| Compound | Space group | System | Functional | Remark | Highest zone-center phonon frequency [cm-1] |
|---|---|---|---|---|---|
| NaSbSe2 | R-3m, #166 | -1.5% biaxial strain in the (11-20) plane | GGA-PBEsol | without LO-TO splitting | 192 |
| LaCdSi | I41md | - | PET-OMAD-S (machine-learned potential) | without LO-TO splitting | 308 |
| SiCl3 | R-3, #148 | at 6 GPa | HSE06+D3 | without LO-TO splitting | 661 |
| Ba2HfSe4 | I4/mmm, #139 | +1.5% biaxial strain in the (001) plane, other dimensions held | PBEsol+D3(BJ) | without LO-TO splitting | 238 |
| Sc2C | P-3m1, #164 | -1% biaxial strain in the (0001) plane | PET-OMat-S (machine-learned potential) | without LO-TO splitting | 466 |
| Ca4Cd2SbAsBi2 | Cm, #8 | on the lattice of Ca4Zn2SbAsBi2 | r²SCAN | without LO-TO splitting | 248 |
| RbLi2ScAs2 | P-3m1, #164 | - | GGA-PBEsol | without LO-TO splitting | 461 |
| InAl3Se4 | P63mc | - | r²SCAN+D3(BJ) | without LO-TO splitting | 457 |
| laitakarite (Bi4Se3) | - | - | vdW-DF3-opt1 | without LO-TO splitting | 159 |
| Ga3Al2P3Sb2 | Imm2, #44 | -2% biaxial strain in the (001) plane | GGA-PBEsol | without LO-TO splitting | 422 |
| Sr2CaPbTe4 | P2/m, #10 | +1.5% uniaxial strain along [001], other dimensions held | HSE06 | without LO-TO splitting | 172 |
| AgRhF4 | Cmmm, #65 | - | SevenNet-l3i5+D3(BJ) (machine-learned potential) | without LO-TO splitting | 500 |
| La3Hg2 | I4/mmm | - | r²SCAN | without LO-TO splitting | 90 |
| 1T-PtTe2 | - | - | optB88-vdW | without LO-TO splitting | 159 |
| Ag3VTe4 | P-43m, #215 | - | PET-MAD-S 1.6 (machine-learned potential) | without LO-TO splitting | 267 |
| NbSnS2Se2 | P-6m2, #187 | at 1 GPa | r²SCAN+D3(BJ) | without LO-TO splitting | 372 |
| A15 Nb3Pt | - | - | GGA-PBEsol | without LO-TO splitting | 271 |
| L1₁-ordered PtCu | - | at 6 GPa | GGA-PBEsol | without LO-TO splitting | 260 |
| CdHg4STe4 | Imm2, #44 | - | GGA-PBEsol | without LO-TO splitting | 230 |
| AgGaGeS4 | I-4, #82 | - | GGA-PBEsol | without LO-TO splitting | 381 |
| Bi2O2S | P-3m1, #164 | - | MACE-MPA-0 (machine-learned potential) | without LO-TO splitting | 383 |
| YPd4Ag | F-43m, #216 | - | HSE06 | without LO-TO splitting | 293 |
| KGeO6I | P312, #149 | - | r²SCAN | without LO-TO splitting | 716 |
| CoSi2 | I4/mcm, #140 | at 4.5 GPa | GGA-PBEsol | without LO-TO splitting | 454 |
| MgScCu2 | Fm-3m, #225 | -1% biaxial strain in the (111) plane | GGA-PBEsol | without LO-TO splitting | 287 |
| Cs2Se | Fdd2, #43 | - | r²SCAN | without LO-TO splitting | 99 |
| TaPd2Ni | P4/mmm | -3.6% biaxial strain in the (001) plane | HSE03 | without LO-TO splitting | 264 |
| Sr2CaO3 | P-3m1 | -1% biaxial strain in the (0001) plane | PET-OMat-S (machine-learned potential) | without LO-TO splitting | 458 |
| Sn3InO | Pm-3m, #221 | - | HSE06 | without LO-TO splitting | 91 |
| Cd3Ga2 | P-3m1, #164 | on the lattice of Ag3Ga2 | HSE06 | without LO-TO splitting | 229 |
| Cd3ZnSe3Te | Cm | +1.5% uniaxial strain along [100], other dimensions held | Stillinger-Weber (force field) | without LO-TO splitting | 294 |
| kotulskite (PdTe) | - | - | LDA | without LO-TO splitting | 191 |